a-In0.57Mg0.3Al0.13O1.35
functional: r2SCAN+rVV10
remark: a learned potential made the glass
electronic contribution to the dielectric constant: 3.82
static dielectric constant κ: 13.2

a-Al0.6Ta0.4O1.9
functional: r2SCAN+rVV10
remark: a learned potential made the glass
electronic contribution to the dielectric constant: 3.41
static dielectric constant κ: 11.6

a-Ge40Se18Te42
functional: r2SCAN+rVV10
remark: a learned potential made the glass
electronic contribution to the dielectric constant: 14.7
static dielectric constant κ: 28.9

a-Hf0.67Ti0.27Zn0.06O1.94
functional: r2SCAN+rVV10
remark: a learned potential made the glass
electronic contribution to the dielectric constant: 4.60
static dielectric constant κ: 21.2

a-Si0.54Mg0.46OxNy (N/(N+O) = 0.38)
functional: r2SCAN+rVV10
remark: a learned potential made the glass
electronic contribution to the dielectric constant: 3.12
static dielectric constant κ: 9.11

a-As19Ge6Se75
functional: r2SCAN+rVV10
remark: a learned potential made the glass
electronic contribution to the dielectric constant: 7.34
static dielectric constant κ: 9.93

a-Si0.74Y0.15Ge0.11O1.925
functional: r2SCAN+rVV10
remark: a learned potential made the glass
electronic contribution to the dielectric constant: 2.47
static dielectric constant κ: 5.57

a-P5S44Se51
functional: r2SCAN+rVV10
remark: a learned potential made the glass
electronic contribution to the dielectric constant: 5.88
static dielectric constant κ: 7.29

a-Si0.9Li0.1O1.85
functional: r2SCAN+rVV10
remark: a learned potential made the glass
electronic contribution to the dielectric constant: 2.20
static dielectric constant κ: 4.56

amorphous Sn69In24Al7 oxide
functional: r2SCAN+rVV10
remark: a learned potential made the glass
electronic contribution to the dielectric constant: 4.24
static dielectric constant κ: 14.1

a-Si0.61La0.3B0.09O1.805
functional: r2SCAN+rVV10
remark: a learned potential made the glass
electronic contribution to the dielectric constant: 2.85
static dielectric constant κ: 9.66

a-Hf0.38La0.33Si0.29O1.835
functional: r2SCAN+rVV10
remark: a learned potential made the glass
electronic contribution to the dielectric constant: 3.61
static dielectric constant κ: 17.0

a-O0.6In0.4
functional: r2SCAN+rVV10
remark: a learned potential made the glass
electronic contribution to the dielectric constant: 4.54
static dielectric constant κ: 16.8

amorphous Zr61Al39 oxynitride with 44% N
functional: r2SCAN+rVV10
remark: a learned potential made the glass
electronic contribution to the dielectric constant: 5.29
static dielectric constant κ: 20.7

a-Bi0.68Pb0.32O1.34
functional: r2SCAN+rVV10
remark: a learned potential made the glass; the cells have voids
electronic contribution to the dielectric constant: 5.00
static dielectric constant κ: 26.0

a-Si0.5B0.35P0.15O1.9
functional: r2SCAN+rVV10
remark: a learned potential made the glass
electronic contribution to the dielectric constant: 2.19
static dielectric constant κ: 3.99

a-Ge26Si34Te40
functional: r2SCAN+rVV10
remark: a learned potential made the glass
electronic contribution to the dielectric constant: 13.3
static dielectric constant κ: 19.2

a-(Sc2O3)0.122(Al2O3)0.22(SiO2)0.658
functional: r2SCAN+rVV10
remark: a learned potential made the glass
electronic contribution to the dielectric constant: 2.65
static dielectric constant κ: 7.02

a-Hf0.7Zr0.19Nb0.11O2.055
functional: r2SCAN+rVV10
remark: a learned potential made the glass
electronic contribution to the dielectric constant: 4.61
static dielectric constant κ: 21.6

a-Hf0.54Si0.24Al0.11Mg0.11O1.835
functional: r2SCAN+rVV10
remark: a learned potential made the glass
electronic contribution to the dielectric constant: 3.52
static dielectric constant κ: 13.1

a-Zr0.45Hf0.34Y0.21OxNy (N/(N+O) = 0.08)
functional: r2SCAN+rVV10
remark: a learned potential made the glass
electronic contribution to the dielectric constant: 4.64
static dielectric constant κ: 23.1

a-As21Ge44Se35
functional: r2SCAN+rVV10
remark: a learned potential made the glass
electronic contribution to the dielectric constant: 14.7
static dielectric constant κ: 22.1

a-Hf0.5Nb0.37Ta0.13O2.25
functional: r2SCAN+rVV10
remark: a learned potential made the glass
electronic contribution to the dielectric constant: 4.25
static dielectric constant κ: 17.8

a-Si0.41B0.23Ca0.19Al0.17O1.61
functional: r2SCAN+rVV10
remark: a learned potential made the glass
electronic contribution to the dielectric constant: 2.38
static dielectric constant κ: 5.78

a-SnO₂-ZnO-In₂O₃ (41.4 mol% ZnO and 14.9 mol% In₂O₃, balance SnO₂)
functional: r2SCAN+rVV10
remark: a learned potential made the glass
electronic contribution to the dielectric constant: 4.39
static dielectric constant κ: 16.1

a-Hf0.5Si0.29La0.21O1.895
functional: r2SCAN+rVV10
remark: a learned potential made the glass
electronic contribution to the dielectric constant: 3.65
static dielectric constant κ: 15.8

a-Bi0.58W0.18Nb0.12Ta0.12O2.01
functional: r2SCAN+rVV10
remark: a learned potential made the glass
electronic contribution to the dielectric constant: 4.57
static dielectric constant κ: 27.4

a-In0.5Sn0.29Al0.21O1.645
functional: r2SCAN+rVV10
remark: a learned potential made the glass
electronic contribution to the dielectric constant: 4.09
static dielectric constant κ: 14.3

a-B0.52Si0.35Ca0.13O1.61
functional: r2SCAN+rVV10
remark: a learned potential made the glass; the cells have voids
electronic contribution to the dielectric constant: 2.24
static dielectric constant κ: 4.81

a-Ge48Se38Te14
functional: r2SCAN+rVV10
remark: a learned potential made the glass
electronic contribution to the dielectric constant: 13.3
static dielectric constant κ: 26.1

amorphous Hf57Si43 oxynitride with 12% N
functional: r2SCAN+rVV10
remark: a learned potential made the glass
electronic contribution to the dielectric constant: 3.69
static dielectric constant κ: 12.8

amorphous B48Al29P14Si9 oxide
functional: r2SCAN+rVV10
remark: a learned potential made the glass
electronic contribution to the dielectric constant: 2.24
static dielectric constant κ: 4.55